ordered BaSe0.5Te0.5 (Pmmn)
functional: SCAN
calculated direct band gap: 2.041 eV